Calculated properties

Q: What does r²SCAN give for an O atom (bonded to 3 In and 1 Zn; 2.43 Å from the defect) at an O vacancy holding two H (charge 0; as two H on metals; the missing O was bonded to 1 In, 1 Ga and 2 Zn; nearest metals Ga at 1.9 Å, Zn at 2.1 Å, Zn at 3.1 Å, In at 3.3 Å and In at 3.4 Å) in InGaZnO4 quenched into the amorphous state at 270 K ps⁻¹ (remark: such values missed their lab check; a learned potential made the glass; includes a lasting rearrangement of the glass)?
A: The ¹⁷O quadrupole coupling C_Q (eQV_zz/h) is -2.47 MHz and the electric field gradient asymmetry parameter is 0.89.